Calculations on YZrBi (P4/nmm) with SevenNet-0 (machine-learned potential) yield a single-crystal elastic constant C44 of 19.71 GPa and a Poisson's ratio (Voigt–Reuss–Hill average) of 0.388.
With EAM (force field), we obtain for ZrTiAg (I4mm) a single-crystal elastic constant C44 of 54.66 GPa, a Poisson's ratio (Voigt–Reuss–Hill average) of 0.374, a polycrystalline longitudinal elastic wave velocity v_l of 4.479 km/s, a v_t (polycrystal) of 2.010 km/s and a Debye temperature derived from elastic moduli of 250.4 K.
With EAM (force field), we obtain for Zr6Ti4AgAu (I4/mmm) a single-crystal elastic constant C44 of 54.09 GPa, a Poisson's ratio (Voigt–Reuss–Hill average) of 0.376, a polycrystalline longitudinal elastic wave velocity v_l of 4.583 km/s, a v_t (polycrystal) of 2.042 km/s and a Debye temperature derived from elastic moduli of 250.7 K.
With PET-OMat-S (machine-learned potential), we obtain for TiRu4Zn2Ge (P4/mmm) a single-crystal elastic constant C44 of 99.61 GPa, a Poisson's ratio (Voigt–Reuss–Hill average) of 0.314, a polycrystalline longitudinal elastic wave velocity v_l of 5.617 km/s, a v_t (polycrystal) of 2.927 km/s and a Debye temperature derived from elastic moduli of 405.1 K.
Calculations on MgVGe (P4/nmm) with PET-MAD-S 1.6 (machine-learned potential) yield a single-crystal elastic constant C44 of 64.65 GPa, a Poisson's ratio (Voigt–Reuss–Hill average) of 0.281, a polycrystalline longitudinal elastic wave velocity v_l of 5.637 km/s, a v_t (polycrystal) of 3.108 km/s and a Debye temperature derived from elastic moduli of 402.4 K.
With PET-OMAD-S (machine-learned potential), we obtain for NaZnSeH (R-3m) a single-crystal elastic constant C44 of 17.51 GPa, a Poisson's ratio (Voigt–Reuss–Hill average) of 0.262, a polycrystalline longitudinal elastic wave velocity v_l of 3.911 km/s, a v_t (polycrystal) of 2.220 km/s and a Debye temperature derived from elastic moduli of 279.9 K.
With PET-OMAD-S (machine-learned potential), we obtain for SrRuIrAs2 (I-4m2) a single-crystal elastic constant C44 of 17.19 GPa, a Poisson's ratio (Voigt–Reuss–Hill average) of 0.314, a polycrystalline longitudinal elastic wave velocity v_l of 3.695 km/s, a v_t (polycrystal) of 1.925 km/s and a Debye temperature derived from elastic moduli of 238.0 K.
With PET-MAD-S 1.6 (machine-learned potential), we obtain for TiPtAuCu (I-4m2) a single-crystal elastic constant C44 of 83.15 GPa, a Poisson's ratio (Voigt–Reuss–Hill average) of 0.358, a polycrystalline longitudinal elastic wave velocity v_l of 4.152 km/s, a v_t (polycrystal) of 1.954 km/s and a Debye temperature derived from elastic moduli of 266.3 K.
Calculations on In4Al2As3Bi3 (P3m1) with PET-OMat-S (machine-learned potential) yield a single-crystal elastic constant C44 of 12.60 GPa, a Poisson's ratio (Voigt–Reuss–Hill average) of 0.334, a polycrystalline longitudinal elastic wave velocity v_l of 3.141 km/s, a v_t (polycrystal) of 1.568 km/s and a Debye temperature derived from elastic moduli of 164.2 K.
With PET-OMat-S+D3(BJ) (machine-learned potential), we obtain for HgMg5S3Se3 (P3m1) a single-crystal elastic constant C44 of 12.84 GPa, a Poisson's ratio (Voigt–Reuss–Hill average) of 0.371, a polycrystalline longitudinal elastic wave velocity v_l of 4.456 km/s, a v_t (polycrystal) of 2.018 km/s and a Debye temperature derived from elastic moduli of 232.9 K.
With MACE-MPA-0 (machine-learned potential), we obtain for Sn2GePb7 (R3m) a single-crystal elastic constant C44 of 5.90 GPa, a Poisson's ratio (Voigt–Reuss–Hill average) of 0.392, a polycrystalline longitudinal elastic wave velocity v_l of 2.241 km/s, a v_t (polycrystal) of 0.943 km/s and a Debye temperature derived from elastic moduli of 93.62 K.
Calculations on LiAg4F5 (I4/m) with SevenNet-0+D3(BJ) (machine-learned potential) (remark: doubtful: the cell is unstable against strain in DFT) yield a single-crystal elastic constant C44 of 15.00 GPa, a Poisson's ratio (Voigt–Reuss–Hill average) of 0.382, a polycrystalline longitudinal elastic wave velocity v_l of 2.998 km/s, a v_t (polycrystal) of 1.311 km/s and a Debye temperature derived from elastic moduli of 187.2 K.
With GGA-PBEsol, we obtain for HfMnGa (I4mm) a single-crystal elastic constant C44 of 79.72 GPa, a Poisson's ratio (Voigt–Reuss–Hill average) of 0.308, a polycrystalline longitudinal elastic wave velocity v_l of 4.785 km/s, a v_t (polycrystal) of 2.520 km/s and a Debye temperature derived from elastic moduli of 339.8 K.
Calculations on Ga4GeSb2Te (I-42m) with MACE-MPA-0 (machine-learned potential) yield a single-crystal elastic constant C44 of 32.39 GPa, a Poisson's ratio (Voigt–Reuss–Hill average) of 0.289, a polycrystalline longitudinal elastic wave velocity v_l of 3.885 km/s, a v_t (polycrystal) of 2.117 km/s and a Debye temperature derived from elastic moduli of 229.8 K.
Calculations on CsBaCO3F (P-6m2) with SevenNet-l3i5 (machine-learned potential) yield a single-crystal elastic constant C44 of 11.53 GPa, a Poisson's ratio (Voigt–Reuss–Hill average) of 0.313, a polycrystalline longitudinal elastic wave velocity v_l of 3.700 km/s, a v_t (polycrystal) of 1.932 km/s and a Debye temperature derived from elastic moduli of 234.5 K.
Calculations on La2Ni2GeP (P-6m2) with MACE-MPA-0 (machine-learned potential) yield a single-crystal elastic constant C44 of 29.80 GPa, a Poisson's ratio (Voigt–Reuss–Hill average) of 0.333, a polycrystalline longitudinal elastic wave velocity v_l of 4.335 km/s, a v_t (polycrystal) of 2.167 km/s and a Debye temperature derived from elastic moduli of 264.7 K.
Calculations on Mo2Co3Ni (P-6m2) with PET-OMat-S (machine-learned potential) yield a single-crystal elastic constant C44 of 81.95 GPa, a Poisson's ratio (Voigt–Reuss–Hill average) of 0.363, a polycrystalline longitudinal elastic wave velocity v_l of 5.477 km/s, a v_t (polycrystal) of 2.542 km/s and a Debye temperature derived from elastic moduli of 367.2 K.
With SG4, we obtain for PtZnSi (F-43m) a single-crystal elastic constant C44 of 15.04 GPa, a Poisson's ratio (Voigt–Reuss–Hill average) of 0.462, a polycrystalline longitudinal elastic wave velocity v_l of 4.178 km/s, a v_t (polycrystal) of 1.115 km/s and a Debye temperature derived from elastic moduli of 150.0 K.
Calculations on SrSn5 (P6/mmm) with PET-OMAD-S (machine-learned potential) yield a single-crystal elastic constant C44 of 14.83 GPa, a Poisson's ratio (Voigt–Reuss–Hill average) of 0.336, a polycrystalline longitudinal elastic wave velocity v_l of 3.019 km/s, a v_t (polycrystal) of 1.501 km/s and a Debye temperature derived from elastic moduli of 165.9 K.
Calculations on MgZr2Rh (P4mm) with PET-OMAD-S (machine-learned potential) yield a single-crystal elastic constant C44 of 59.53 GPa, a Poisson's ratio (Voigt–Reuss–Hill average) of 0.277, a polycrystalline longitudinal elastic wave velocity v_l of 4.733 km/s, a v_t (polycrystal) of 2.627 km/s and a Debye temperature derived from elastic moduli of 325.8 K.
With MACE-MPA-0 (machine-learned potential), we obtain for TiRhP (P-62m) a single-crystal elastic constant C44 of 79.89 GPa, a Poisson's ratio (Voigt–Reuss–Hill average) of 0.315, a polycrystalline longitudinal elastic wave velocity v_l of 6.122 km/s, a v_t (polycrystal) of 3.181 km/s and a Debye temperature derived from elastic moduli of 441.9 K.
With GGA-PBEsol, we obtain for VInPF6 (P3) a single-crystal elastic constant C44 of 0.45 GPa, a maximum local spin moment of 2.213 Bohr magnetons and a Poisson's ratio (Voigt–Reuss–Hill average) of 0.253.
With PET-OMAD-S (machine-learned potential), we obtain for TaNbMo2 (P4/mmm) a single-crystal elastic constant C44 of 40.97 GPa, a Poisson's ratio (Voigt–Reuss–Hill average) of 0.379, a polycrystalline longitudinal elastic wave velocity v_l of 4.871 km/s, a v_t (polycrystal) of 2.151 km/s and a Debye temperature derived from elastic moduli of 285.1 K.
Calculations on SrPtCu4 (P-6m2) with PET-OMAD-S (machine-learned potential) yield a single-crystal elastic constant C44 of 49.49 GPa, a Poisson's ratio (Voigt–Reuss–Hill average) of 0.318, a polycrystalline longitudinal elastic wave velocity v_l of 4.196 km/s, a v_t (polycrystal) of 2.170 km/s and a Debye temperature derived from elastic moduli of 287.5 K.